First-principles data

| compound | space group | method | net spin moment [μB per atom] |
|---|---|---|---|
| ordered VW0.5Mo0.5S4 | P3m1 | GGA-PBE | 0.13 |
| Ba2RuSnO6 | P4/mmm | GGA-PBE | 0.19 |